DFT results

* InBiTa₂O₈ in P-1, #2, ε_biax = -0.8% in the (001) plane: AM05 computed smallest direct gap 3.189 eV
* hP12-WB₂: HISS lowest optical phonon at the zone centre (negative if imaginary) 97.82 cm⁻¹